Calculated properties

According to rev-vdW-DF2, AlI$_3$ adsorbed on the Cl-precovered (8.6 nm⁻²), Al/Sc-terminated Al$_3$Sc(111) surface (slab cell with a surface area of 1.16 nm²) has a maximum Al-I bond length within the adsorbate of 2.52 Å.